Relaxed structures from a DFT study of P substituting for Al at the coincidence interface of RuAl(110) with Ta-terminated WC-type TaN(0001)

They can include metastable forms and reference structures, such as a clean host or a free molecule. Learned potentials proposed many of the starting structures, and made any amorphous part.

A periodic cell (Al71N60PRu72Ta80), relaxed in r2SCAN with the first 64 atoms held:
284
Lattice="5.9655 8.4365 0 -11.931 8.4365 0 0.6049 -0.4314 24.0188" pbc="T T T"
Ru -0.198 3.877 0.05
Ru 2.674 3.873 0.046
Ru -9.371 7.977 0.029
Ru 2.785 8.096 0.05
Ru 5.657 8.091 0.046
Ru -6.388 12.195 0.029
Ru -3.021 3.96 0.136
Ru -6.536 7.944 0.085
Ru -0.039 8.178 0.136
Ru -3.553 12.163 0.085
Al -7.869 5.762 0.229
Al -4.887 9.981 0.229
Al 1.196 1.733 0.281
Al -4.742 5.963 0.293
Al 4.179 5.951 0.281
Al -1.648 6.105 0.28
Al -1.759 10.181 0.293
Al 1.334 10.323 0.28
Al -1.744 1.773 0.514
Al 1.239 5.992 0.514
Al -7.832 10.123 0.498
Al -4.849 14.341 0.498
N -7.121 5.087 20.329
N -4.138 9.305 20.329
N 0.288 2.91 20.411
N 2.993 4.179 20.408
N -2.124 4.574 20.388
N 0.577 5.854 20.417
N -4.454 6.329 20.361
N -9.497 6.762 20.38
N 3.271 7.128 20.411
N -1.829 7.568 20.38
N -6.803 8.029 20.374
N 5.976 8.397 20.408
N 0.858 8.792 20.388
N -9.223 9.69 20.395
N 3.56 10.072 20.417
N -1.472 10.547 20.361
N -6.514 10.981 20.38
N 1.154 11.786 20.38
N -3.82 12.247 20.374
N -6.24 13.908 20.395
Ta -5.48 4.962 21.841
Ta -7.744 6.663 21.811
Ta -5.074 7.925 21.828
Ta -2.498 9.18 21.841
Ta -4.761 10.881 21.811
Ta -2.091 12.143 21.828
Ta -0.699 1.495 21.908
Ta 2.005 2.802 21.868
Ta -3.192 3.158 21.86
Ta -0.463 4.375 21.855
Ta 2.284 5.713 21.908
Ta -2.798 6.119 21.855
Ta 4.987 7.02 21.868
Ta -0.21 7.376 21.86
Ta -10.173 8.265 21.854
Ta 2.52 8.593 21.855
Ta -7.499 9.578 21.879
Ta 0.185 10.337 21.855
Ta -7.19 12.484 21.854
Ta -4.517 13.796 21.879
Ru -2.602 7.623 24.012
Ru 0.381 11.841 24.012
Al -4.738 3.883 2.291
Ru -6.283 5.934 2.283
Ru -3.242 5.976 2.32
Al -10.755 8.02 2.335
Al -4.776 8.024 2.269
Al -1.757 8.102 2.291
Ru -6.264 10.119 2.337
Ru -3.3 10.153 2.283
Ru -0.26 10.193 2.319
Al -7.773 12.238 2.334
Al -1.793 12.243 2.269
Ru -3.28 14.337 2.337
Ru -0.244 1.741 2.41
Al -1.72 3.864 2.392
Al 1.209 3.882 2.359
Ru -0.289 5.991 2.385
Ru 2.739 5.96 2.41
Al -7.817 8.032 2.363
Al 1.263 8.083 2.391
Al 4.193 8.1 2.359
Ru -9.307 10.166 2.391
Ru 2.694 10.21 2.385
Al -4.834 12.251 2.361
Ru -6.325 14.384 2.392
Al -4.77 5.945 4.432
Ru -9.261 8.049 4.439
Ru -6.253 8.041 4.413
Ru -3.274 8.056 4.414
Al -4.768 10.154 4.449
Al -1.785 10.163 4.435
Ru -6.279 12.268 4.436
Ru -3.27 12.259 4.411
Ru -0.29 12.274 4.413
Al 1.195 1.745 4.536
Al -1.775 1.75 4.513
Ru 2.694 3.847 4.461
Ru -3.268 3.855 4.456
Ru -0.289 3.864 4.483
Al -7.749 5.936 4.452
Al -1.783 5.965 4.504
Al 1.212 5.968 4.509
Al 4.174 5.965 4.541
Ru -0.287 8.072 4.453
Ru 2.695 8.084 4.482
Ru 5.677 8.066 4.462
Al -7.753 10.153 4.466
Al 1.196 10.184 4.499
Al -4.769 14.372 4.464
Al -4.771 8.041 6.531
Al -1.784 8.045 6.55
Al -7.751 8.05 6.497
Al -4.769 12.269 6.488
Al -1.788 12.262 6.527
Ru -0.289 1.766 6.62
Al -4.768 3.83 6.553
Al -1.787 3.857 6.617
Al 1.2 3.859 6.57
Ru -6.264 5.929 6.56
Ru -3.292 5.932 6.59
Ru -0.277 5.959 6.62
Ru 2.684 5.976 6.625
Al -10.723 8.079 6.558
Al 1.194 8.077 6.609
Al 4.181 8.083 6.57
Ru -3.286 10.149 6.554
Ru -9.221 10.185 6.589
Ru -6.258 10.158 6.567
Ru -0.302 10.159 6.59
Ru 2.687 10.19 6.621
Al -7.739 12.296 6.552
Ru -6.235 14.404 6.585
Ru -3.277 14.379 6.566
Ru -6.314 8.044 8.633
Ru -9.193 8.064 8.639
Al -1.86 10.144 8.644
Ru -6.205 12.278 8.629
Ru -3.337 12.268 8.623
Al -1.764 1.735 8.694
Al 1.255 1.766 8.673
Ru 2.689 3.888 8.668
Al -7.762 5.911 8.674
Al -4.827 5.913 8.657
Al -1.795 5.968 8.68
Al 4.25 5.975 8.665
Ru -3.283 8.012 8.672
Ru 2.711 8.086 8.741
Ru 5.677 8.103 8.677
Al -4.783 10.124 8.678
Al -7.729 10.201 8.69
Ru -0.291 12.224 8.67
Al -4.745 14.425 8.692
Ru -3.247 3.827 8.834
Ru -0.311 3.888 8.803
Al 1.203 5.995 8.766
Ru -0.317 8.067 8.756
Al 1.199 10.147 8.751
Al -4.829 7.989 10.52
Al -10.704 8.128 10.539
Al -1.87 12.242 10.51
Al -7.697 12.321 10.527
P -1.75 3.846 10.663
Al -7.741 8.062 10.743
Al 1.21 8.086 10.749
Al -4.76 12.282 10.742
Al -4.967 3.641 10.804
Al 1.414 4.021 10.785
Al -1.913 7.857 10.794
Al 4.324 8.239 10.783
Ru -0.084 1.962 10.936
Ru -3.503 5.764 10.945
Ru 2.944 6.099 10.924
Ru -0.592 10.052 10.934
Ru -6.371 5.873 10.982
Ru -0.328 5.857 11.016
Ru -3.409 10.077 10.992
Ru -9.158 10.197 10.985
Ru -6.272 10.199 10.983
Ru 2.852 10.257 11.015
Ru -6.163 14.427 10.989
Ru -3.284 14.423 10.981
Ta -2.122 12.115 13.149
Ta -0.801 1.442 13.23
Ta 1.911 2.686 13.211
Ta -3.078 3.269 13.183
Ta -0.441 4.395 13.171
Ta -5.347 4.976 13.221
Ta 2.174 5.678 13.213
Ta -2.696 6.256 13.227
Ta -7.786 6.585 13.182
Ta 4.899 6.904 13.21
Ta -0.111 7.477 13.203
Ta -5.113 7.899 13.152
Ta -10.246 8.245 13.155
Ta 2.568 8.643 13.198
Ta -2.371 9.192 13.221
Ta -7.546 9.562 13.177
Ta 0.305 10.444 13.206
Ta -4.804 10.807 13.181
Ta -7.27 12.467 13.153
Ta -4.56 13.778 13.178
N -7.104 5.08 14.646
N -6.834 8.014 14.639
N -4.125 9.302 14.648
N -9.257 9.665 14.649
N -6.552 10.939 14.638
N -3.85 12.231 14.638
N -6.274 13.883 14.649
N -3.566 15.155 14.64
N 0.256 2.878 14.677
N -4.727 3.391 14.699
N 2.957 4.165 14.652
N -2.068 4.632 14.682
N 0.548 5.863 14.674
N -4.414 6.342 14.662
N 3.238 7.098 14.674
N -1.749 7.615 14.712
N 5.946 8.38 14.66
N 0.915 8.844 14.685
N 3.539 10.086 14.679
N -1.428 10.56 14.653
Ta -0.708 1.499 16.102
Ta 1.978 2.773 16.087
Ta -3.07 3.215 16.094
Ta -0.401 4.46 16.092
Ta -5.441 4.926 16.085
Ta 2.273 5.718 16.096
Ta -2.76 6.184 16.096
Ta -7.835 6.608 16.064
Ta 4.961 6.99 16.088
Ta -0.087 7.434 16.097
Ta -5.144 7.883 16.057
Ta -10.243 8.263 16.065
Ta 2.582 8.678 16.096
Ta -2.459 9.147 16.087
Ta -7.549 9.545 16.07
Ta 0.225 10.401 16.09
Ta -4.853 10.828 16.064
Ta -2.159 12.1 16.054
Ta -7.262 12.482 16.063
Ta -4.565 13.762 16.07
N 0.293 2.91 17.54
N 2.984 4.185 17.532
N -2.083 4.611 17.534
N -7.14 5.061 17.503
N 0.595 5.866 17.539
N -4.456 6.329 17.515
N 3.275 7.127 17.54
N -1.778 7.58 17.531
N -6.838 8.018 17.506
N 5.968 8.402 17.534
N 0.899 8.83 17.535
N -4.158 9.28 17.504
N -9.238 9.676 17.522
N 3.578 10.085 17.541
N -1.472 10.548 17.514
N -6.553 10.956 17.511
N 1.205 11.797 17.528
N -3.855 12.236 17.505
N -6.255 13.893 17.521
N -3.569 15.173 17.511
Ta -7.831 6.616 18.94
Ta -5.145 7.881 18.943
Ta -4.848 10.834 18.94
Ta -2.161 12.099 18.942
Ta -0.702 1.505 18.996
Ta 1.991 2.781 18.976
Ta -3.088 3.194 18.975
Ta -0.406 4.459 18.98
Ta -5.451 4.919 18.953
Ta 2.281 5.723 18.995
Ta -2.779 6.162 18.966
Ta 4.974 6.999 18.976
Ta -0.105 7.412 18.976
Ta -10.229 8.283 18.965
Ta 2.577 8.677 18.981
Ta -2.468 9.137 18.954
Ta -7.535 9.562 18.968
Ta 0.204 10.38 18.965
Ta -7.246 12.501 18.964
Ta -4.552 13.78 18.968

A periodic cell (Al71N60PRu72Ta80), relaxed in r2SCAN with the first 64 atoms held:
284
Lattice="5.9655 8.4365 0 -11.931 8.4365 0 0.6049 -0.4314 24.0188" pbc="T T T"
Ru -0.198 3.877 0.05
Ru 2.674 3.873 0.046
Ru -9.371 7.977 0.029
Ru 2.785 8.096 0.05
Ru 5.657 8.091 0.046
Ru -6.388 12.195 0.029
Ru -3.021 3.96 0.136
Ru -6.536 7.944 0.085
Ru -0.039 8.178 0.136
Ru -3.553 12.163 0.085
Al -7.869 5.762 0.229
Al -4.887 9.981 0.229
Al 1.196 1.733 0.281
Al -4.742 5.963 0.293
Al 4.179 5.951 0.281
Al -1.648 6.105 0.28
Al -1.759 10.181 0.293
Al 1.334 10.323 0.28
Al -1.744 1.773 0.514
Al 1.239 5.992 0.514
Al -7.832 10.123 0.498
Al -4.849 14.341 0.498
N -7.121 5.087 20.329
N -4.138 9.305 20.329
N 0.288 2.91 20.411
N 2.993 4.179 20.408
N -2.124 4.574 20.388
N 0.577 5.854 20.417
N -4.454 6.329 20.361
N -9.497 6.762 20.38
N 3.271 7.128 20.411
N -1.829 7.568 20.38
N -6.803 8.029 20.374
N 5.976 8.397 20.408
N 0.858 8.792 20.388
N -9.223 9.69 20.395
N 3.56 10.072 20.417
N -1.472 10.547 20.361
N -6.514 10.981 20.38
N 1.154 11.786 20.38
N -3.82 12.247 20.374
N -6.24 13.908 20.395
Ta -5.48 4.962 21.841
Ta -7.744 6.663 21.811
Ta -5.074 7.925 21.828
Ta -2.498 9.18 21.841
Ta -4.761 10.881 21.811
Ta -2.091 12.143 21.828
Ta -0.699 1.495 21.908
Ta 2.005 2.802 21.868
Ta -3.192 3.158 21.86
Ta -0.463 4.375 21.855
Ta 2.284 5.713 21.908
Ta -2.798 6.119 21.855
Ta 4.987 7.02 21.868
Ta -0.21 7.376 21.86
Ta -10.173 8.265 21.854
Ta 2.52 8.593 21.855
Ta -7.499 9.578 21.879
Ta 0.185 10.337 21.855
Ta -7.19 12.484 21.854
Ta -4.517 13.796 21.879
Ru -2.602 7.623 24.012
Ru 0.381 11.841 24.012
Al -4.743 3.883 2.291
Ru -6.282 5.936 2.283
Ru -3.243 5.974 2.321
Al -10.761 8.019 2.332
Al -4.774 8.025 2.266
Al -1.759 8.102 2.291
Ru -6.263 10.12 2.336
Ru -3.3 10.155 2.283
Ru -0.26 10.194 2.321
Al -7.774 12.237 2.335
Al -1.794 12.245 2.275
Ru -3.281 14.34 2.337
Ru -0.246 1.74 2.41
Al -1.721 3.864 2.391
Al 1.206 3.88 2.354
Ru -0.29 5.992 2.386
Ru 2.737 5.957 2.412
Al -7.817 8.033 2.362
Al 1.262 8.082 2.391
Al 4.192 8.098 2.362
Ru -9.309 10.166 2.39
Ru 2.693 10.208 2.385
Al -4.83 12.251 2.361
Ru -6.326 14.382 2.391
Al -4.77 5.949 4.436
Ru -6.248 8.047 4.408
Ru -9.269 8.056 4.434
Ru -3.275 8.058 4.415
Al -4.769 10.157 4.448
Al -1.785 10.169 4.43
Ru -6.274 12.262 4.434
Ru -3.274 12.264 4.42
Ru -0.29 12.28 4.418
Al -1.781 1.746 4.507
Al 1.19 1.742 4.537
Ru 2.683 3.84 4.458
Ru -3.272 3.857 4.452
Ru -0.29 3.863 4.483
Al -7.752 5.938 4.452
Al -1.785 5.967 4.505
Al 1.205 5.966 4.514
Al 4.172 5.961 4.54
Ru -0.288 8.075 4.452
Ru 2.69 8.078 4.484
Ru 5.675 8.061 4.465
Al -7.754 10.155 4.466
Al 1.198 10.185 4.504
Al -4.77 14.372 4.467
Al -7.754 8.004 6.446
Al -1.787 8.05 6.549
Al -4.782 8.053 6.537
Ru -3.288 10.153 6.545
Al -7.744 12.336 6.503
Al -4.781 12.26 6.505
Al -1.792 12.27 6.533
Ru -0.302 1.751 6.606
Al -4.768 3.832 6.553
Al -1.793 3.857 6.602
Al 1.203 3.85 6.575
Ru -6.266 5.944 6.567
Ru -3.29 5.947 6.59
Ru -0.288 5.962 6.626
Ru 2.676 5.963 6.632
Al -10.718 8.077 6.563
Al 1.19 8.076 6.605
Al 4.181 8.067 6.569
Ru -9.186 10.179 6.629
Ru -6.3 10.156 6.605
Ru -0.305 10.164 6.588
Ru 2.695 10.18 6.626
Ru -6.233 14.39 6.594
Ru -3.284 14.384 6.579
Al -4.852 5.943 8.648
Ru -9.147 8.167 8.647
Ru -6.372 8.174 8.646
Al -1.852 10.149 8.64
P -7.738 10.223 8.555
Ru -6.273 12.162 8.644
Ru -3.348 12.287 8.629
Al 1.178 1.755 8.657
Ru -3.305 3.841 8.743
Ru 2.745 3.776 8.672
Ru -0.261 3.881 8.723
Al -7.764 5.947 8.677
Al -1.8 5.924 8.746
Al 4.246 5.945 8.662
Ru -3.29 8.008 8.671
Ru -0.325 8.054 8.741
Ru 2.717 8.087 8.725
Ru 5.677 8.083 8.67
Al -4.703 10.134 8.674
Al 1.182 10.142 8.745
Ru -0.303 12.241 8.672
Al -4.749 14.425 8.691
Al -1.767 1.778 8.758
Al 1.226 5.984 8.761
Al -4.851 8.02 10.511
Al -10.689 8.099 10.526
Al -1.865 12.241 10.512
Al -7.718 12.345 10.577
Al -1.769 3.863 10.741
Al 1.209 8.084 10.739
Al -4.77 12.274 10.736
Al -4.886 3.651 10.785
Al 1.33 3.989 10.753
Al -1.903 7.87 10.787
Al -7.746 8.033 10.805
Al 4.313 8.211 10.765
Ru -0.044 1.854 10.917
Ru -3.561 5.845 10.924
Ru 2.928 6.072 10.904
Ru -0.577 10.063 10.927
Ru -6.382 5.868 10.985
Ru -0.226 5.943 11.038
Ru -3.402 10.085 10.989
Ru -9.124 10.187 10.955
Ru -6.287 10.193 10.963
Ru 2.757 10.162 11.041
Ru -6.165 14.413 10.978
Ru -3.29 14.416 10.971
Ta -5.114 7.894 13.147
Ta -10.239 8.254 13.146
Ta -2.13 12.111 13.149
Ta -0.802 1.467 13.213
Ta 1.931 2.69 13.194
Ta -3.09 3.264 13.209
Ta -0.408 4.42 13.202
Ta -5.357 4.969 13.22
Ta 2.181 5.683 13.208
Ta -2.685 6.224 13.204
Ta -7.785 6.579 13.193
Ta 4.909 6.911 13.206
Ta -0.107 7.481 13.209
Ta 2.571 8.641 13.204
Ta -2.373 9.187 13.222
Ta -7.537 9.563 13.178
Ta 0.298 10.443 13.205
Ta -4.807 10.799 13.174
Ta -7.261 12.474 13.165
Ta -4.556 13.777 13.175
N -6.834 8.012 14.638
N 5.948 8.386 14.649
N -4.126 9.296 14.646
N -9.254 9.667 14.642
N -6.548 10.938 14.639
N -3.851 12.23 14.636
N -6.271 13.886 14.648
N -3.566 15.156 14.638
N 0.264 2.88 14.674
N -4.734 3.389 14.708
N 2.965 4.169 14.652
N -2.066 4.627 14.688
N -7.108 5.077 14.651
N 0.558 5.868 14.681
N -4.414 6.34 14.652
N 3.245 7.1 14.678
N -1.751 7.607 14.708
N 0.915 8.846 14.69
N 3.54 10.087 14.683
N -1.432 10.556 14.655
Ta -0.705 1.501 16.097
Ta 1.981 2.774 16.083
Ta -3.07 3.215 16.1
Ta -0.398 4.46 16.098
Ta -5.443 4.925 16.086
Ta 2.277 5.719 16.097
Ta -2.76 6.182 16.092
Ta -7.836 6.608 16.067
Ta 4.964 6.993 16.086
Ta -0.087 7.433 16.1
Ta -5.143 7.88 16.055
Ta -10.242 8.264 16.061
Ta 2.584 8.679 16.099
Ta -2.46 9.143 16.085
Ta -7.547 9.545 16.069
Ta 0.222 10.4 16.093
Ta -4.853 10.826 16.063
Ta -2.16 12.098 16.055
Ta -7.259 12.483 16.065
Ta -4.564 13.763 16.069
N 0.295 2.909 17.539
N 2.986 4.185 17.532
N -2.083 4.612 17.536
N -7.141 5.06 17.504
N 0.598 5.866 17.542
N -4.456 6.329 17.514
N 3.277 7.128 17.54
N -1.779 7.578 17.53
N -6.838 8.017 17.506
N 5.969 8.403 17.532
N 0.9 8.83 17.537
N -4.158 9.279 17.503
N -9.237 9.676 17.52
N 3.581 10.085 17.542
N -1.474 10.547 17.514
N -6.551 10.955 17.511
N 1.204 11.796 17.531
N -3.855 12.235 17.505
N -6.253 13.895 17.521
N -3.569 15.174 17.511
Ta -7.831 6.616 18.94
Ta -5.144 7.881 18.942
Ta -4.848 10.834 18.939
Ta -2.162 12.099 18.942
Ta -0.701 1.505 18.995
Ta 1.992 2.781 18.975
Ta -3.088 3.194 18.977
Ta -0.405 4.459 18.982
Ta -5.451 4.919 18.953
Ta 2.282 5.723 18.995
Ta -2.779 6.162 18.965
Ta 4.975 6.999 18.975
Ta -0.105 7.412 18.977
Ta -10.228 8.283 18.963
Ta 2.578 8.677 18.982
Ta -2.468 9.137 18.953
Ta -7.534 9.562 18.968
Ta 0.203 10.38 18.966
Ta -7.246 12.501 18.964
Ta -4.551 13.78 18.968

A slab (Al71N60PRu72Ta80), relaxed in r2SCAN with the first 64 atoms held:
284
Lattice="5.9655 8.4365 0 -11.931 8.4365 0 0 0 34.61" pbc="T T F"
N -7.121 5.087 13.635
N -4.138 9.305 13.635
N 0.288 2.91 13.717
N -2.124 4.574 13.695
N 0.577 5.854 13.723
N -4.454 6.329 13.667
N -9.497 6.762 13.686
N 3.271 7.128 13.717
N -1.829 7.568 13.686
N -6.803 8.029 13.68
N 0.858 8.792 13.695
N -9.223 9.69 13.701
N 3.56 10.072 13.723
N -1.472 10.547 13.667
N -6.514 10.981 13.686
N 1.154 11.786 13.686
N -3.82 12.247 13.68
N -8.938 12.615 13.714
N -6.24 13.908 13.701
N -5.955 16.833 13.714
Ta -5.48 4.962 15.148
Ta -7.744 6.663 15.117
Ta -5.074 7.925 15.134
Ta -2.498 9.18 15.148
Ta -4.761 10.881 15.117
Ta -2.091 12.143 15.134
Ta -0.699 1.495 15.214
Ta -3.192 3.158 15.166
Ta -0.463 4.375 15.161
Ta 2.284 5.713 15.214
Ta -2.798 6.119 15.161
Ta -0.21 7.376 15.166
Ta -10.173 8.265 15.16
Ta 2.52 8.593 15.161
Ta -7.499 9.578 15.185
Ta 0.185 10.337 15.161
Ta -9.926 11.238 15.174
Ta -7.19 12.484 15.16
Ta -4.517 13.796 15.185
Ta -6.944 15.456 15.174
Ru -2.602 7.623 17.318
Ru 0.381 11.841 17.318
Ru 0.407 3.446 17.375
Ru -8.766 7.546 17.354
Ru -5.931 7.513 17.41
Ru 3.39 7.664 17.375
Ru -2.948 11.731 17.41
Ru -5.783 11.764 17.354
Ru -8.652 11.877 17.371
Ru -5.669 16.095 17.371
Ru -2.416 3.528 17.461
Ru 0.566 7.746 17.461
Al -7.264 5.331 17.554
Al -4.137 5.532 17.618
Al -1.043 5.674 17.604
Al -4.282 9.549 17.554
Al -10.13 9.738 17.606
Al -1.155 9.75 17.618
Al 1.939 9.892 17.604
Al -7.148 13.956 17.606
Al -1.139 1.342 17.839
Al 1.844 5.56 17.839
Al -7.227 9.692 17.823
Al -4.244 13.91 17.823
Ta -0.691 1.522 6.522
Ta -3.074 3.207 6.514
Ta -0.391 4.473 6.52
Ta -5.459 4.899 6.502
Ta 2.291 5.741 6.522
Ta -2.775 6.161 6.508
Ta -7.848 6.593 6.503
Ta -0.091 7.425 6.514
Ta -5.162 7.855 6.5
Ta -10.237 8.279 6.515
Ta 2.591 8.691 6.52
Ta -2.476 9.117 6.502
Ta -7.552 9.546 6.509
Ta 0.208 10.379 6.508
Ta -4.865 10.811 6.503
Ta -9.939 11.228 6.521
Ta -2.179 12.074 6.5
Ta -7.254 12.497 6.515
Ta -4.569 13.764 6.509
Ta -6.956 15.446 6.521
N 0.303 2.928 7.991
N -2.081 4.614 7.983
N 0.602 5.879 7.989
N -4.464 6.308 7.97
N 3.286 7.146 7.991
N -1.781 7.57 7.976
N -6.851 8.002 7.971
N 0.902 8.832 7.983
N -4.166 9.265 7.968
N -9.24 9.685 7.984
N 3.585 10.097 7.989
N -1.481 10.527 7.97
N -6.555 10.953 7.977
N 1.202 11.788 7.976
N -3.868 12.22 7.971
N -8.943 12.634 7.989
N -1.183 13.483 7.968
N -6.258 13.903 7.984
N -3.572 15.171 7.977
N -5.961 16.852 7.989
Ta -0.691 1.524 9.401
Ta -3.075 3.209 9.39
Ta -0.392 4.474 9.397
Ta -5.456 4.905 9.374
Ta 2.292 5.742 9.401
Ta -2.774 6.166 9.381
Ta -7.841 6.6 9.374
Ta -0.092 7.428 9.39
Ta -5.157 7.863 9.372
Ta -10.232 8.282 9.391
Ta 2.591 8.692 9.397
Ta -2.473 9.124 9.374
Ta -7.545 9.551 9.384
Ta 0.209 10.384 9.381
Ta -4.859 10.818 9.374
Ta -9.936 11.23 9.397
Ta -2.174 12.081 9.372
Ta -7.249 12.5 9.391
Ta -4.562 13.769 9.384
Ta -6.953 15.448 9.397
N 0.299 2.922 10.847
N -2.086 4.61 10.835
N -7.143 5.055 10.812
N 0.6 5.873 10.844
N -4.462 6.313 10.817
N 3.282 7.14 10.847
N -1.784 7.57 10.825
N -6.844 8.014 10.819
N 0.896 8.828 10.835
N -4.16 9.273 10.811
N -9.232 9.688 10.838
N 3.583 10.091 10.844
N -1.479 10.532 10.817
N -6.551 10.957 10.828
N 1.199 11.788 10.825
N -3.861 12.232 10.819
N -8.943 12.635 10.845
N -6.249 13.906 10.838
N -3.568 15.175 10.828
N -5.96 16.853 10.845
Ta -7.831 6.614 12.25
Ta -4.848 10.832 12.25
Ta -0.7 1.511 12.303
Ta -3.09 3.194 12.278
Ta -0.406 4.463 12.286
Ta -5.453 4.913 12.256
Ta 2.282 5.729 12.303
Ta -2.781 6.159 12.267
Ta -0.107 7.413 12.278
Ta -5.145 7.876 12.25
Ta -10.227 8.287 12.277
Ta 2.577 8.681 12.286
Ta -2.47 9.131 12.256
Ta -7.533 9.563 12.28
Ta 0.201 10.377 12.267
Ta -9.938 11.224 12.286
Ta -2.162 12.094 12.25
Ta -7.244 12.506 12.277
Ta -4.55 13.781 12.28
Ta -6.955 15.442 12.286
Al -4.138 3.454 19.61
Ru -5.68 5.509 19.606
Ru -2.642 5.548 19.636
Al -4.176 7.597 19.596
Al -1.154 7.672 19.607
Ru -2.698 9.728 19.606
Ru 0.342 9.767 19.636
Al -1.193 11.816 19.601
Ru 0.362 1.303 19.731
Al -1.113 3.434 19.715
Al 1.817 3.444 19.68
Ru 3.344 5.521 19.73
Ru 0.319 5.56 19.703
Al -10.145 7.588 19.669
Al -7.214 7.6 19.695
Al 1.872 7.653 19.712
Al 4.8 7.662 19.678
Ru -8.699 9.73 19.715
Ru -5.662 9.688 19.665
Ru 3.301 9.779 19.703
Al -7.161 11.806 19.672
Al -4.231 11.818 19.699
Ru -5.715 13.948 19.716
Ru -2.68 13.905 19.665
Al -4.165 5.527 21.746
Ru -2.668 7.636 21.734
Al -1.179 9.745 21.741
Ru 0.315 11.855 21.74
Al -1.165 1.319 21.816
Ru -2.673 3.426 21.771
Ru 0.327 3.429 21.803
Al -7.146 5.508 21.775
Al -1.182 5.535 21.798
Al 1.817 5.536 21.818
Ru -8.653 7.612 21.785
Ru -5.655 7.618 21.756
Ru 0.314 7.645 21.765
Ru 3.31 7.648 21.8
Al -7.156 9.722 21.793
Al -4.16 9.727 21.779
Al 1.797 9.754 21.803
Ru -8.637 11.843 21.796
Ru -5.667 11.831 21.79
Ru -2.672 11.836 21.763
Al -4.17 13.94 21.799
Ru -5.655 16.061 21.793
Al -10.131 9.738 21.857
Al -7.149 13.955 21.855
Ru 0.307 1.31 23.934
Al -4.171 3.42 23.874
Al -1.181 3.425 23.891
Al 1.809 3.414 23.911
Ru -5.658 5.528 23.885
Ru -2.672 5.532 23.892
Ru 0.314 5.531 23.916
Ru 3.292 5.526 23.934
Al -10.138 7.625 23.894
Al -7.15 7.621 23.87
Al -4.157 7.633 23.856
Al -1.18 7.634 23.857
Al 1.808 7.644 23.88
Al 4.792 7.633 23.906
Ru -8.63 9.734 23.93
Ru -5.664 9.726 23.899
Ru -2.656 9.735 23.885
Ru 0.3 9.748 23.898
Ru 3.298 9.754 23.91
Al -7.148 11.845 23.904
Al -4.16 11.836 23.887
Al -1.175 11.852 23.87
Ru -5.649 13.948 23.925
Ru -2.67 13.947 23.905
Al -1.188 1.308 26.024
Ru -2.671 3.428 25.992
Ru 0.304 3.42 25.998
Al -7.14 5.524 26.018
Al -4.168 5.487 25.953
Al -1.185 5.537 26.019
Al 1.801 5.522 26.029
Ru -8.643 7.624 25.97
Ru -5.62 7.627 26.001
Ru -2.703 7.634 25.998
Ru 0.317 7.641 25.961
Ru 3.295 7.636 25.994
Al -10.129 9.742 26.032
Al -7.138 9.726 26.033
Al -1.186 9.737 26.02
Al -4.158 9.774 25.951
Al 1.805 9.75 26
Ru -8.63 11.847 26.006
Ru -5.655 11.837 26.001
Ru -2.664 11.843 25.993
Ru 0.305 11.854 25.99
Al -4.162 13.949 26.013
Al -7.14 13.956 26.027
Ru -5.656 16.068 26.002
P -4.16 7.628 27.89
Ru 0.288 1.321 28.111
Al 1.799 3.409 28.085
Al -4.158 3.496 28.064
Al -1.217 3.464 28.084
Ru 0.314 5.516 28.111
Ru 3.31 5.5 28.111
Ru -5.606 5.667 28.087
Ru -2.724 5.69 28.087
Al -10.143 7.638 28.076
Al -7.271 7.611 28.076
Al -1.052 7.649 28.071
Al 1.817 7.621 28.067
Al 4.782 7.627 28.084
Ru -5.596 9.567 28.093
Ru -2.718 9.591 28.086
Ru -8.641 9.745 28.117
Ru 0.344 9.776 28.095
Ru 3.276 9.765 28.105
Al -7.11 11.795 28.093
Al -4.165 11.764 28.068
Al -1.178 11.847 28.084
Ru -5.637 13.931 28.111
Ru -2.698 13.919 28.101
